Within r2SCAN+U, Li3NiOF3 (P4/mmm) is found to have a mass density of 3.74 g/cm3 and an energy relative to the most stable decomposition products of 55 meV/atom.
orthorhombic Cs4CaCdSe4 (I222) was studied in r2SCAN+rVV10, where its mass density equals 4.26 g/cm3, its energy relative to the most stable decomposition products equals 34 meV/atom and its cohesive energy per atom equals 3.20 eV per atom.